Computed values

alpha-aluminium oxide [R-3c, rhombohedral], V_O–Hf_Al, charge -3, atom: Al with 3 O at 1.93 to 2.35 Å and 1 Hf at 2.51 Å, 1.3 Å from the defect by r2SCAN -> ground-state Bader charge of Al 1.52 e, defect-induced change in the Bader charge on aluminum -0.99 e